Within one-shot HSE06 on r2SCAN+rVV10 orbitals and geometries, an unsupported 12-cation-layer (011) slab cleaved from ferroelectric o-ZrO2 (Pca21) (polarized along c, with OH⁻ and H⁺ bound to the positive and negative surfaces respectively, each at a coverage of 1 per 38 Å²) (remark: not checked against measurements; the bare film is only metastable; sensitive to the arrangement of H) is found to have a Δ(E_vac − E_VBM) relative to the bare film (bulk VBM, mean of the two faces) of 0.20 eV.

the gas-phase dissociation Ti(CH2tBu)Cl3 → Ti(CH2tBu)Cl2 + Cl was studied in PBE0-D3(BJ)//ωB97X-D3(BJ) (remark: not checked against measurements), where its D_0 equals 4.17 eV.

Si2H6* → SiH3SiH2* + H* on O-precovered, Si-terminated tetragonal MoSi2(112) (7.3 O/nm²) (lateral cell area: 1.24 nm²) was studied in rev-vdW-DF2 (remark: not checked against measurements; the surface itself rearranges; the layer rearranges into a lower form than its reference; may include a further rebuilding of the surface), where its Δ_rE for separately adsorbed species equals -0.36 eV.

Within PBEsol on HSE06 geometries, Se on Si's site next to Sn on Si's site in diamond cubic Si in Fd-3m (charge +1, spin 1/2, about C3v symmetry, nucleus: Si with 4 Si at 2.36 Å, 5.81 Å from the atom with the most spin, mean of 6 alike) (remark: probably depends on the cell's size; the isotropic part lacks core polarization) is found to have a Si-29 contact hyperfine constant of -16.8 MHz and a ²⁹Si dipolar hyperfine coupling T (A∥ = a_iso + 2T) of -0.42 MHz.

An O atom (in C3H9O4Si; bonded to O and C) of the adsorbed product of the step O-SiHMe(OEt)* + O3 → O-SiH(OEt)(OOOMe)* (earlier: SiHMe(OEt)2 binds at O-H and loses OEt as EtOH) on α-cristobalite SiO2 (101) with silanol number α_OH = 4.9 nm⁻² (single silanols) (adsorbate coverage of 0.61 per nm²) was studied in PBEsol ΔSCF on r2SCAN+rVV10 geometries (remark: not checked against measurements; the product may have lower forms; less sure, as electrons probably drifted into a level that the hole pulls down), where its BE(O 1s) − BE(O 1s, O bonded to O in O3 gas) equals -2.11 eV.

Within r2SCAN+rVV10 on rev-vdW-DF2 geometries, an ordered monolayer of the sulfonic acid C18H38O3S (R-SO3H → RSO3* + ½ H2, R = octadecyl) on bare TiN(100) (remark: this kind of calculation missed its lab check) is found to have a most favourable monolayer density in terms of energy per molecule (of 3.2, 3.74 and 4.48) of 4.48 molecules/nm².

Within TASK, a near-interfacial V_Si center in a Si2N2O-on-Si(001) stack (9.0 Å into Si from interface 2, 4-fold Si-coordinated site) (remark: one site in one model; shallow levels aren't counted; the defect moves or rebonds away from this site; a broken-symmetry spin state) is found to have a q(E_F = E_VBM), Si of 0.00 e and an equilibrium defect charge for the Fermi level at E_C of Si of -2 e.

Sn at the Σ3(112)[1-10] symmetric tilt GB in fcc Rh (dopant on Rh site, 5.65 dopant atoms/nm²) was studied in LAK + Landauer transport (remark: the same calculation in r2SCAN missed its lab check on pure metals' clean boundaries; may not be converged), where its excess specific resistance relative to the clean boundary equals 0.317 fΩ m², its specific resistance (resistance × area) equals 0.665 fΩ m², its mean probability of electron backscattering at the interface equals 60.8 % and its ballistic Landauer conductance per unit area equals 0.9148 ×10¹⁵ S/m².